{"formula": "In3AlO6", "sg": "Ia-3, No. 206", "xc": "hybrid DFT (HSE06)", "magnetic moment [μB/atom]": 0.0}
{"formula": "GdSiBO5", "sg": "P21/c, No. 14", "xc": "DFT (r2SCAN)", "bulk modulus [GPa]": 155}